Task: estimate the B2GP-PLYP-D3(BJ)//ωB97X-D3(BJ) result for the gas-phase dissociation SnMe2F2 → SnMeF2 + CH3 (remark: not checked against measurements).
Answer: bond dissociation energy (BDE) at 0 K 2.89 eV

Task: estimate the PBE0-D3(BJ)//ωB97X-D3(BJ) result for the gas-phase dissociation HfCp(OMe)2 → Hf(OMe)2 + Cp (remark: not checked against measurements).
Answer: bond dissociation energy (BDE) at 0 K 4.25 eV

Q: What does B2GP-PLYP-D3(BJ)//ωB97X-D3(BJ) give for gas-phase BiF homolysis to Bi and F (remark: not checked against measurements)?
A: The bond dissociation energy (BDE) at 0 K is 3.92 eV.

Task: estimate the CCSD(T)//ωB97X-D3(BJ) result for the reaction PtI4(g) → PtI3(g) + I(g) (remark: not checked against measurements).
Answer: bond dissociation energy (BDE) at 0 K 0.95 eV